HISS predicts that SrMgAl4 intermetallic (P6/mmm) (-1% uniaxial deformation along [11-20]) (remark: without LO-TO splitting) has a highest phonon wavenumber at q = 0 (without LO–TO splitting) of 361 cm-1.